Computed values

CaLaScHfO6 (space group P21) was studied in DFT (r2SCAN), where its average volume per atom equals 13.1 Å³ per atom.
GaSi$_{6}$P (space group R3m) was studied in DFT (r2SCAN), where its density equals 2.77 g/cc, its energy relative to competing phases equals 97 meV atom⁻¹ and its cohesive energy of the solid equals 4.31 eV/atom.
the manganese scandium hafnium nitride MnScHf$_{3}$N$_{5}$ (space group P3m1) was studied in DFT (r2SCAN), where its E$_{form}$ equals -1.74 eV/atom.
Within r²SCAN+U+rVV10, Cu(HSO$_{4}$)$_{2}$ (space group P2$_{1}$/c) is found to have an average volume per atom of 10.7 Å³ per atom.
Within DFT (r2SCAN), Sm$_{2}$Sc$_{2}$SnSiO (space group C2/m) is found to have an average volume per atom of 21.5 Å³ per atom.
Within DFT (r2SCAN), intermetallic NbFeSn (space group Pnma) is found to have an E$_{form}$ of 0.00 eV/atom.
Within r²SCAN+rVV10, NaTa$_{4}$Ni$_{20}$Cu$_{4}$Te$_{4}$ (space group I4/mmm) is found to have a bulk modulus of 91 GPa.
Within an optimally tuned hybrid (PBE-based), BeGaSiN3 (space group P21) is found to have a tuned short-range Hartree–Fock exchange fraction of 29.1 % and a Wannier function spread (tuning orbital) of 1.29 Å².
Sc2CCl2 (space group R-3m) was studied in rev-vdW-DF2, where its interlayer slip barrier per unit area equals 0.97 meV Å⁻² and its interlayer sliding barrier (at the harder gap if there are two) equals 0.97 meV Å⁻².
The (10$\bar{1}$1) facet of Ba$_{3}$Si$_{6}$O$_{12}$N$_{2}$ (space group P$\bar{3}$) was studied in DFT (r2SCAN), where its surface energy γ equals 1.16 J/m^2.
Within DFT (r2SCAN), the manganese germanide Mn$_{6}$Ge (space group C2/m) is found to have an E$_{form}$ of -0.07 eV/atom.
Within hybrid DFT (HSE06), BaCaSi (space group P63mc) is found to have a calculated minimum direct band gap of 0.71 eV and a calculated band gap with SOC of 0.58 eV.
Within DFT (r2SCAN), monoclinic ErGe2Pd3 (space group C2/m) is found to have an elastic shear modulus of 43 GPa and a tensile modulus of 117 GPa.
intermetallic LaTi$_{3}$Bi$_{4}$ (space group Fmmm) was studied in r²SCAN+rVV10, where its E$_{form}$ equals -0.57 eV/atom.
Cs3CuWS5 (space group Pnma) was studied in r²SCAN+rVV10, where its E$_{form}$ equals -1.05 eV/atom.
Within DFT (r2SCAN), a neutral Ag vacancy in Li4Ag5CuCd4In8Ga2S24 (space group P-4) is found to have a change in net spin moment caused by a single vacancy of 0.00 Bohr magnetons.